CsGa$_3$(SeO$_3$)$_2$F$_6$ (#186) by r2SCAN => in-plane (ab) hole effective mass 11 m0
Ca$_2$ZnBi$_2$ (#14) by r²SCAN+rVV10 => b-axis hole mass m$_h$,b 0.18 m0, hole mass 13° off the c-axis 0.28 m0, m* of holes at 13° from the normal to (100) 0.40 m0